{"formula": "cubic ordered Hf0.25Ti0.75C", "sg": "Pm-3m, cubic", "xc": "GGA-PBE", "mean atomic volume [Å^3/atom]": 10.9}